Computed values

[LAK on r²SCAN geometries] InGaZnO4 in the amorphous state, O atom (bonded to 3 In and 1 Ga; 3.69 Å from the defect) at interstitial H (charge +1; as a hydroxyl; nearest metals Zn at 2.4 Å, Zn at 2.5 Å, Zn at 2.6 Å, In at 2.7 Å and Zn at 2.9 Å) (remark: such values missed their lab check; a learned potential made the glass; includes a lasting rearrangement of the glass): NQCC C_Q for ¹⁷O = -2.88 MHz